Compound	Symmetry	Functional	Remark	Result
CdHfCl6	R3	MACE-MPA-0+D3(BJ) (machine-learned potential)	-	lowest optical-branch frequency at the BZ center (negative for an imaginary mode) 42.45 cm-1
Fe3Ni2	Immm	MEAM (force field)	doubtful: it relaxed to a cell whose proportions differ from the given one's by over 8%	lowest optical-branch frequency at the BZ center (negative for an imaginary mode) 122.1 cm-1
NiCu2Al	R-3m	MACE-MPA-0 (machine-learned potential)	-	lowest optical-branch frequency at the BZ center (negative for an imaginary mode) 92.47 cm-1
Mg2CdZnO4	P3m1	SevenNet-l3i5 (machine-learned potential)	-	lowest optical-branch frequency at the BZ center (negative for an imaginary mode) 57.52 cm-1
W2MoSi6	Immm	PET-OMAD-S (machine-learned potential)	-	lowest optical-branch frequency at the BZ center (negative for an imaginary mode) 130.7 cm-1
Sc4AlN5	Immm	PET-OMAD-S (machine-learned potential)	-	lowest optical-branch frequency at the BZ center (negative for an imaginary mode) 103.5 cm-1
PtNiAl3	P3m1	PBE	-	lowest optical-branch frequency at the BZ center (negative for an imaginary mode) 141.8 cm-1
MnFePBr	Pmm2	rVV10	-	lowest optical-branch frequency at the BZ center (negative for an imaginary mode) 94.88 cm-1
SnGeSTe	R3m	PBEsol	-	lowest optical-branch frequency at the BZ center (negative for an imaginary mode) 72.19 cm-1
Bi4PO4Cl	C2/m	PBEsol	-	lowest optical-branch frequency at the BZ center (negative for an imaginary mode) 25.42 cm-1
HgInAlO4	R3m	PBE	-	lowest optical-branch frequency at the BZ center (negative for an imaginary mode) 34.92 cm-1
TaWS4	Pmma	PBE+D3(BJ)	-	lowest optical-branch frequency at the BZ center (negative for an imaginary mode) 23.22 cm-1
In2PSb	P3m1	PBEsol	-	lowest optical-branch frequency at the BZ center (negative for an imaginary mode) 34.85 cm-1
K2Sn2CTe	P3m1	PBEsol	-	lowest optical-branch frequency at the BZ center (negative for an imaginary mode) 30.33 cm-1
YScAlN3	P3m1	PET-OMat-S (machine-learned potential)	-	lowest optical-branch frequency at the BZ center (negative for an imaginary mode) 139.1 cm-1
TaNbC2	C2/m	SevenNet-0 (machine-learned potential)	-	lowest optical-branch frequency at the BZ center (negative for an imaginary mode) 69.64 cm-1
MgTaNbO6	P42nm	PBE	-	lowest optical-branch frequency at the BZ center (negative for an imaginary mode) -55.85 cm-1; average high-frequency dielectric constant 5.511; direction-averaged n(0) 2.348; optical anisotropy Δn (n_e − n_o) 0.108
Pt2AgCu3	Amm2	PET-OMAD-S (machine-learned potential)	-	lowest optical-branch frequency at the BZ center (negative for an imaginary mode) 88.64 cm-1
In3Se2S	Cm	PET-OMAD-S+D3(BJ) (machine-learned potential)	-	lowest optical-branch frequency at the BZ center (negative for an imaginary mode) 37.36 cm-1
Ce2NAs	R-3m	PET-OMat-S (machine-learned potential)	-	lowest optical-branch frequency at the BZ center (negative for an imaginary mode) 99.57 cm-1
MnFe2CoNi2	P2/m	PET-OMat-S (machine-learned potential)	-	lowest optical-branch frequency at the BZ center (negative for an imaginary mode) 78.29 cm-1
Na2Bi2S3Te	Cm	PET-MAD-S 1.6 (machine-learned potential)	-	lowest optical-branch frequency at the BZ center (negative for an imaginary mode) 42.41 cm-1
Ni3P2Cl2	C2/m	PBE	-	lowest optical-branch frequency at the BZ center (negative for an imaginary mode) -72.74 cm-1
FeCoPtNi	Pmm2	PET-OMat-S (machine-learned potential)	-	lowest optical-branch frequency at the BZ center (negative for an imaginary mode) 112.2 cm-1
Co2GaAs	P21	PBE	-	lowest optical-branch frequency at the BZ center (negative for an imaginary mode) 117.0 cm-1
Ga2TeSe	P-3m1	PET-OMat-S+D3(BJ) (machine-learned potential)	-	lowest optical-branch frequency at the BZ center (negative for an imaginary mode) 18.54 cm-1
W3Mo4	C2/m	MACE-MPA-0 (machine-learned potential)	-	lowest optical-branch frequency at the BZ center (negative for an imaginary mode) 96.02 cm-1
BiSb3Se2Te4	Cm	PBE	-	lowest optical-branch frequency at the BZ center (negative for an imaginary mode) 33.64 cm-1
WMo2Se6	Cm	PET-OMat-S+D3(BJ) (machine-learned potential)	-	lowest optical-branch frequency at the BZ center (negative for an imaginary mode) 88.47 cm-1
Hf2TiC3	P-3m1	PET-MAD-S 1.6 (machine-learned potential)	-	lowest optical-branch frequency at the BZ center (negative for an imaginary mode) 108.2 cm-1
NbSiC2	R3m	PET-OMAD-S (machine-learned potential)	-	lowest optical-branch frequency at the BZ center (negative for an imaginary mode) 142.6 cm-1
WMoSi4	Imma	SevenNet-0 (machine-learned potential)	-	lowest optical-branch frequency at the BZ center (negative for an imaginary mode) 79.29 cm-1